Computed values

r²SCAN run on Ag3 Li2 Np1 S6 (space group C2/m, #12) finished: energy of formation = -0.8 eV/atom
r2SCAN shifted to the HSE06 gap run on CsTlSiF6 (space group P312) finished: refractive index at 589 nm (across c) = 1.50, refractive index at 589 nm (along c) = 1.49
r2SCAN+rVV10 run on Ba3 O1 Si1 (space group Imma, #74) finished: hole mass (along c) = 0.15 m_e, hole mass (along a) = 0.42 m_e, hole mass (along b) = 0.91 m_e
r²SCAN run on Si1 Ti2 Zn5 (space group Pbam, #55) finished: energy of formation = -0.3 eV/atom
r²SCAN run on Ce1 Cu2 K1 P2 (space group P-3m1, #164) finished: electrons per atom (filled shells, K 3p) = 6.0, band centre from the Fermi level (filled shells, K 3p) = -14.95 eV, electrons per atom (filled shells, Ce 5d) = 2.2, electrons per atom (filled shells, Ce 4f) = 1.1, band centre from the Fermi level (filled shells, Ce 4f) = -0.40 eV, electrons per atom (filled shells, Cu 3d) = 9.7
r2SCAN+rVV10 run on Ge1 K2 Se4 (space group P21/c, #14) finished: electrons per atom (filled shells, K 3p) = 6.0, band centre from the valence band top (filled shells, K 3p) = -13.04 eV, electrons per atom (filled shells, Ge 4s) = 1.3, band centre from the valence band top (filled shells, Ge 4s) = -9.15 eV, electrons per atom (filled shells, Ge 4p) = 2.3, electrons per atom (filled shells, Se 4p) = 4.6
r2SCAN+rVV10 run on C13H11NO5 (space group P-1) finished: bulk over shear modulus = 2.78, longitudinal sound speed = 3.90 km/s, transverse sound speed = 1.92 km/s, mean sound speed = 2.16 km/s, Debye temperature = 304 K, minimum lattice thermal conductivity = 0.97 W/(m K)
r2SCAN+rVV10 run on Ba1 Bi2 Sc2 (space group I4/mmm, #139) finished: plasma frequency = 2.35 eV, rms Fermi velocity = 3.74 ×10⁵ m/s, resistivity times mean free path = 35.2 ×10⁻¹⁶ Ω m², lowest plasma frequency = 2.19 eV, highest plasma frequency = 2.63 eV, resistivity times mean free path along best axis = 34.2 ×10⁻¹⁶ Ω m²
r2SCAN+U run on Ac1 Cs1 Mo2 O7 (space group P4/mmm, #123) finished: hole mass (in the ab plane) = 1.5 m_e
r²SCAN run on C1 Ge2 Sc2 Y2 (space group I4/mmm, #139) finished: mean Bader basin volume (Y) = 17.1 Å³, mean Bader basin volume (Sc) = 10.7 Å³, mean Bader basin volume (Ge) = 36.7 Å³, mean Bader basin volume (C) = 16.3 Å³
r²SCAN run on Ca3 Mg1 Pt3 (space group Cmcm, #63) finished: elastic constant (C44) = 35.8 GPa, elastic constant (C55) = 26.5 GPa, elastic constant (C66) = 37.5 GPa
r2SCAN+rVV10 run on C6H12O4S (space group P21, #4) finished: distance to the next valence band = 0.03 eV